Q: What does OFR2 give for rhombohedral BaO6Pb2Ru in R-3, no. 148 (at the lattice parameters of CaRuPb2O6)?
A: The average DOS within approximately ±0.2 eV of the Fermi level is 0.324 states/eV per atom, the spin polarization P close to the Fermi level is 1.87 % and the largest single-site spin moment (m_max) is 0.962 μ_B.

Task: estimate the DFT (LDA) result for cubic Hg3PbS4 in P-43m, no. 215.
Answer: calculated E_gap 0.67 eV

Q: What does optB88-vdW give for 1T-silicon ditelluride (ε_[11-20] = +1%, uniaxial)?
A: The average band velocity magnitude at EF is 4.547 10⁵ m/s, the E_strained − E_unstrained is 0.538 meV/atom and the uniaxial tensile stress (negative in compression) is 0.445 GPa.

Q: What does DFT-PBEsol give for orthorhombic ordered Mg0.2Cd0.4Hg0.4S in Imm2, no. 44?
A: The wavenumber of the lowest-lying optical phonon at the Brillouin zone centre (negative if imaginary) is 24.22 cm-1.

Q: What does MEAM (force field) give for cubic PtTi3 in Pm-3n, no. 223?
A: The wavenumber of the lowest-lying optical phonon at the Brillouin zone centre (negative if imaginary) is 106.4 cm-1.

Q: What does optB88-vdW give for rhombohedral Ca4HIN2 in R-3m, no. 166?
A: The formation energy from the elements is -1.27 eV atom⁻¹.

Task: estimate the HSE12s result for tetragonal Mo4Ta in I4/mmm, no. 139.
Answer: mean atomic volume 15.8 Å³ per atom

Q: What does DFT-PBEsol give for cubic perovskite BaSiO3 in Pm-3m?
A: The GH is 136.9 GPa, the VRH-averaged elastic modulus E is 334.6 GPa, the stiffness matrix element C11 is 291.5 GPa, the stiffness matrix element C12 is 155.2 GPa and the stiffness matrix element C44 is 217.8 GPa.